a single In adatom at an A step (with a square microfacet) of Re(0001) by RPBE (remark: the same calculation in r2SCAN+rVV10 missed its lab check on barriers) → terrace hopping barrier, upper terrace 0.049 eV, hopping activation energy along the base of the step 0.265 eV, descent saddle-point energy for the hop mechanism, relative to the upper-edge adsorption site 0.108 eV, Ehrlich–Schwöbel barrier via hopping (saddle-point energy at the step minus that on the terrace) 0.157 eV, Ea for step descent by exchange (initial state at the upper step edge) 0.796 eV, ΔEES for the exchange mechanism, ETS(descent) − ETS(terrace) 0.845 eV
single Nb adatom at an A step (with a square microfacet) of Pt(111) by r²SCAN+rVV10 (remark: this method missed its lab check on barriers; the adatom is metastable, as it's lower once it enters or rearranges the surface; the slab's magnetism may be an artefact) → terrace hopping barrier, upper terrace 0.116 eV, Ehrlich–Schwöbel barrier via hopping (saddle-point energy at the step minus that on the terrace) 0.935 eV, ΔEES for the exchange mechanism, ETS(descent) − ETS(terrace) -0.227 eV
single Mo adatom at an A step (with a square microfacet) of fcc Co(111) by r²SCAN+rVV10 (remark: this method missed its lab check on barriers; the adatom is metastable, as it's lower once it enters or rearranges the surface; the saddle is unconfirmed; functionals disagree on its spin) → terrace hopping barrier, upper terrace 0.197 eV, Ehrlich–Schwöbel barrier via hopping (saddle-point energy at the step minus that on the terrace) 0.790 eV, ΔEES for the exchange mechanism, ETS(descent) − ETS(terrace) 0.374 eV
single chromium adatom at a close-packed step of Ag(100) by DFT-PBEsol (remark: the same calculation in r2SCAN+rVV10 missed its lab check on barriers) → terrace hopping barrier, upper terrace 0.528 eV, hopping activation energy along the base of the step 0.345 eV, descent saddle-point energy for the hop mechanism, relative to the upper-edge adsorption site 0.778 eV, Ehrlich–Schwöbel barrier via hopping (saddle-point energy at the step minus that on the terrace) 0.302 eV, Ea for step descent by exchange (initial state at the upper step edge) 0.450 eV, ΔEES for the exchange mechanism, ETS(descent) − ETS(terrace) -0.026 eV